Calculated properties

Q: What does ωB97M-V/SMD//B3LYP-D4 give for the aqueous cleavage of the Ga-O bond of Ga(OH)2(H2O)-OGa(OH)2(H2O) (a cluster model of Ga2O3) by HF2⁻ (3 further explicit waters, etchant at 1 mol/L, a path on which the metal first binds the new group) (remark: this method missed its lab check; rough, as its top isn't a saddle; the metal has fewer neighbors than in many solids, so may react far more easily than its film; the metal may hold too few waters; ωB97M-V's barriers on metals are below measured ones; forms with a further bridge, which can be much lower, were left out)?
A: The largest free energy barrier at 25 °C measured from the reactants or any preceding minimum is 21.5 kJ/mol and the per-bond log10 TST rate (rate in s⁻¹) for 1 M etchant at T = 25 °C is 9.0.

Task: estimate the LC-ωPBE-D3(BJ)/SMD//B3LYP-D4 result for Ga–O bond rupture upon HF2⁻ attack on the Ga-silicate model compound Ga(OH)2(H2O)-OSi(OH)3 in aqueous media (3 additional explicit waters, etchant concentration 1 mol/L, via initial coordination of the entering group to the metal) (remark: this method missed its lab check; the metal has fewer neighbors than in many solids, so may react far more easily than its film; the metal may hold too few waters; ωB97M-V's barriers on metals are below measured ones; forms with a further bridge, which can be much lower, were left out).
Answer: largest free energy barrier at 25 °C measured from the reactants or any preceding minimum 34.5 kJ/mol and per-bond log10 TST rate (rate in s⁻¹) for 1 M etchant at T = 25 °C 6.8